First-principles data

With PBEsol, we obtain for a Si substitutional on N (SiN) (6-fold site) in Mg3BN3 [#123] (1/24 substitution) (remark: doubtful: the moment doesn't fit the electron count, so bands are partly filled on this k-mesh) a total magnetization of the cell of 1.222 μB and a largest single-site spin moment (m_max) of 0.327 μB.
With LDA, we obtain for a Cl substitutional on O (ClO) (2-fold site) in KN2O2SF5 [#11] (1/8 substitution) a total magnetization of the cell of 1 μB and a largest single-site spin moment (m_max) of 0.344 μB.
With PBEsol, we obtain for an Al substitutional on Ge (AlGe) in Ba2GeP2 [#14] (1/8 substitution) a total magnetization of the cell of 1 μB and a largest single-site spin moment (m_max) of 0.074 μB.
Calculations on a neutral P-site vacancy (VP) (site 1 of 4) in InGa5P6 [#25] (24 atoms per supercell) with r2SCAN+D3(BJ) (remark: doubtful: the moment doesn't fit the electron count, so bands are partly filled on this k-mesh) yield a total magnetization of the cell of 0.889 μB and a largest single-site spin moment (m_max) of 0.101 μB.